Formula  Case  Method  Remark  Result
the aqueous equilibrium [SiF2(OH)2] + H2O ⇌ [SiF2(OH)3]⁻ + H⁺  -  ωB97M-V/C-PCM//B3LYP-D4 with no outer waters and a literature proton hydration energy  the same calculation in ωB97M-V/SMD missed its lab check  acid ionization constant (pK_a) at 25 °C 3.1
[Ce(HSO4)(H2O)7]²⁺(aq) ⇌ [Ce(SO4)(H2O)7]⁺(aq) + H⁺(aq)  ligand, in any protonation state: sulfate  r2SCAN-D4/SMD//B3LYP-D4 with 12 explicit outer waters  the same calculation in ωB97M-V/SMD missed its lab check; the method's mean absolute error on like measurements is 2.6 log units; Ce's f orbital was held fixed, which can move it by several kJ/mol  acid ionization constant (pK_a) at 25 °C -2.8
dissociation of aqueous C6H6NO2⁺ into H⁺ and C6H5NO2  ligand, in any protonation state: picolinate  ωB97M-V/C-PCM//B3LYP-D4 with no outer waters and a literature proton hydration energy  the same calculation in ωB97M-V/SMD missed its lab check  acid ionization constant (pK_a) at 25 °C -1.8
dissociation of aqueous CH4N5⁺ into H⁺ and CH3N5  ligand, in any protonation state: 5-aminotetrazolate  PBE0-D3(BJ)/SMD//B3LYP-D4 with no outer waters and a literature proton hydration energy  the same calculation in ωB97M-V/SMD missed its lab check; the method's mean absolute error on like measurements is 3.8 log units  acid ionization constant (pK_a) at 25 °C -0.6
the aqueous equilibrium [Ge(OH)2(H2O)] ⇌ [Ge(OH)3]⁻ + H⁺  -  ωB97M-V/SMD//B3LYP-D4 with 12 explicit outer waters  this method missed its lab check; the method's mean absolute error on like measurements is 1.6 log units  acid ionization constant (pK_a) at 25 °C 7.3; standard molar Gibbs energy of reaction at 25 °C 41.7 kJ mol⁻¹
the aqueous equilibrium [Y(OH)2(H2O)5]⁺ ⇌ [Y(OH)3(H2O)4] + H⁺  -  DLPNO-CCSD(T)/CBS//B3LYP-D4 plus ωB97M-V/SMD solvation with no outer waters and a literature proton hydration energy  the same calculation in ωB97M-V/SMD missed its lab check; the method's mean absolute error on like measurements is 4.4 log units  acid ionization constant (pK_a) at 25 °C 14.0
protolysis of C4H5O4⁻ in water (C4H5O4⁻ ⇌ C4H4O4²⁻ + H⁺)  ligand, in any protonation state: succinate  r2SCAN-D4/SMD//B3LYP-D4 with no outer waters and a literature proton hydration energy  the same calculation in ωB97M-V/SMD missed its lab check; the method's mean absolute error on like measurements is 3.4 log units  acid ionization constant (pK_a) at 25 °C 9.4
reaction [Ti(OH)3(H2O)3]⁺(aq) ⇌ [Ti(OH)4(H2O)2](aq) + H⁺(aq)  -  ωB97M-V/SMD//B3LYP-D4 with no outer waters and a literature proton hydration energy  this method missed its lab check; the method's mean absolute error on like measurements is 4.1 log units  acid ionization constant (pK_a) at 25 °C 2.5; standard molar Gibbs energy of reaction at 25 °C 14.4 kJ mol⁻¹
the aqueous equilibrium [Fe(CH3N5)(OH)(H2O)4]²⁺ ⇌ [Fe(CH3N5)(OH)2(H2O)3]⁺ + H⁺  ligand, in any protonation state: 5-aminotetrazolate  PBE0-D3(BJ)/SMD//B3LYP-D4 with no outer waters and a literature proton hydration energy  the same calculation in ωB97M-V/SMD missed its lab check; the method's mean absolute error on like measurements is 4.1 log units  acid ionization constant (pK_a) at 25 °C 1.9
ionization of the monoanion [MnF3(H2O)3]⁻ to the dianion [MnF3(OH)(H2O)2]²⁻ and H⁺ in aqueous media  -  r2SCAN-D4/SMD//B3LYP-D4 with 12 explicit outer waters  the same calculation in ωB97M-V/SMD missed its lab check; the method's mean absolute error on like measurements is 2.6 log units  acid ionization constant (pK_a) at 25 °C 9.6
[Hf(OH)3(H2O)4]⁺ = [Hf(OH)4(H2O)2] + H2O + H⁺ (aqueous)  -  r2SCAN-D4/SMD//B3LYP-D4 with no outer waters and a literature proton hydration energy  the same calculation in ωB97M-V/SMD missed its lab check; the method's mean absolute error on like measurements is 4.0 log units  acid ionization constant (pK_a) at 25 °C 1.4
C3H7NO3(aq) ⇌ H⁺(aq) + C3H6NO3⁻(aq)  ligand, in any protonation state: L-serinate  ωB97M-V/SMD//B3LYP-D4 with 12 explicit outer waters  the method's mean absolute error on like measurements is 1.1 log units  acid ionization constant (pK_a) at 25 °C 8.9; standard molar Gibbs energy of reaction at 25 °C 50.9 kJ mol⁻¹
reaction [In(C3H2O4)(H2O)4]⁺(aq) ⇌ [In(C3H2O4)(OH)(H2O)3](aq) + H⁺(aq)  ligand, in any protonation state: malonate  ωB97M-V/SMD//B3LYP-D4 with 12 explicit outer waters plus a DLPNO-CCSD(T) correction found without them  the same calculation in ωB97M-V/SMD missed its lab check; the method's mean absolute error on like measurements is 1.9 log units  acid ionization constant (pK_a) at 25 °C 4.1
[Pt(NH3)2(H2O)2]²⁺(aq) ⇌ [Pt(NH3)2(OH)(H2O)]⁺(aq) + H⁺(aq)  -  ωB97M-V/SMD//B3LYP-D4 with 12 explicit outer waters  this method missed its lab check; the method's mean absolute error on like measurements is 1.6 log units  acid ionization constant (pK_a) at 25 °C 4.7; standard molar Gibbs energy of reaction at 25 °C 26.8 kJ mol⁻¹
reaction [Ce(HO2)2(H2O)5]⁺(aq) ⇌ [Ce(HO2)2(OH)(H2O)4](aq) + H⁺(aq)  ligand, in any protonation state: peroxide  ωB97M-V/SMD//B3LYP-D4 with no outer waters and a literature proton hydration energy  this method missed its lab check; the method's mean absolute error on like measurements is 4.1 log units  acid ionization constant (pK_a) at 25 °C 13.6; standard molar Gibbs energy of reaction at 25 °C 77.7 kJ mol⁻¹
dissociation of aqueous [MoO2(C6H5O2)(OH)(H2O)] into H⁺ and [MoO2(C6H4O2)(OH)(H2O)]⁻  ligand, in any protonation state: catecholate  ωB97M-V/SMD//B3LYP-D4 with 12 explicit outer waters  this method missed its lab check; the method's mean absolute error on like measurements is 1.6 log units  acid ionization constant (pK_a) at 25 °C 6.3; standard molar Gibbs energy of reaction at 25 °C 36.2 kJ mol⁻¹
the aqueous equilibrium [Pd(OH)2(H2O)2] ⇌ [Pd(OH)3(H2O)]⁻ + H⁺  -  r2SCAN-D4/SMD//B3LYP-D4 with no outer waters and a literature proton hydration energy  the same calculation in ωB97M-V/SMD missed its lab check; the method's mean absolute error on like measurements is 4.0 log units  acid ionization constant (pK_a) at 25 °C 9.9
the aqueous equilibrium [Ni(C2H7O7P2)(H2O)5]⁺ ⇌ [Ni(C2H6O7P2)(H2O)4] + H2O + H⁺  ligand, in any protonation state: 1-hydroxyethane-1,1-diphosphonate  r2SCAN-D4/SMD//B3LYP-D4 with 12 explicit outer waters  the same calculation in ωB97M-V/SMD missed its lab check; the method's mean absolute error on like measurements is 2.6 log units  acid ionization constant (pK_a) at 25 °C -2.4
C2H4O3(aq) ⇌ H⁺(aq) + C2H3O3⁻(aq)  ligand, in any protonation state: glycolate  PBE0-D3(BJ)/SMD//B3LYP-D4 with no outer waters and a literature proton hydration energy  the same calculation in ωB97M-V/SMD missed its lab check; the method's mean absolute error on like measurements is 3.8 log units  acid ionization constant (pK_a) at 25 °C 5.8
aqueous equilibrium [Ti(H2O)7]⁴⁺ ⇌ [Ti(OH)(H2O)5]³⁺ + H2O + H⁺  -  r2SCAN-D4/SMD//B3LYP-D4 with no outer waters and a literature proton hydration energy  the same calculation in ωB97M-V/SMD missed its lab check; the method's mean absolute error on like measurements is 4.0 log units  acid ionization constant (pK_a) at 25 °C -23.1
[Cd(OH)(H2O)5]⁺ = [Cd(OH)2(H2O)3] + H2O + H⁺ (aqueous)  -  DLPNO-CCSD(T)/CBS//B3LYP-D4 plus ωB97M-V/SMD solvation with no outer waters and a literature proton hydration energy  the same calculation in ωB97M-V/SMD missed its lab check; the method's mean absolute error on like measurements is 4.4 log units  acid ionization constant (pK_a) at 25 °C 10.4
acid dissociation equilibrium [Fe(NH3)3(H2O)3]³⁺ ⇌ [Fe(NH3)3(OH)(H2O)2]²⁺ + H⁺ in water  -  PBE0-D3(BJ)/SMD//B3LYP-D4 with 12 explicit outer waters  the same calculation in ωB97M-V/SMD missed its lab check; the method's mean absolute error on like measurements is 2.2 log units  acid ionization constant (pK_a) at 25 °C 0.2
[Sc(HO2)(H2O)5]²⁺(aq) ⇌ [Sc(HO2)(OH)(H2O)4]⁺(aq) + H⁺(aq)  ligand, in any protonation state: peroxide  ωB97M-V/SMD//B3LYP-D4 with no outer waters and a literature proton hydration energy  this method missed its lab check; the method's mean absolute error on like measurements is 4.1 log units  acid ionization constant (pK_a) at 25 °C 3.0; standard molar Gibbs energy of reaction at 25 °C 16.9 kJ mol⁻¹
reaction [Fe(C6H4O2)(H2O)4]⁺(aq) ⇌ [Fe(C6H4O2)(OH)(H2O)3](aq) + H⁺(aq)  ligand, in any protonation state: catecholate  r2SCAN-D4/SMD//B3LYP-D4 with no outer waters and a literature proton hydration energy  the same calculation in ωB97M-V/SMD missed its lab check; the method's mean absolute error on like measurements is 4.0 log units; a ligand is largely a radical, so the oxidation state is only formal  acid ionization constant (pK_a) at 25 °C 4.8